Calculations on Y2O2Te [P-3m1] with DFT (LDA) yield a hole mass (harmonic mean over directions) of 0.338 m_e. Calculations on intermetallic Rh7Ga [Fm-3m] with r²SCAN+SOC yield a formation energy of -0.18 eV per atom.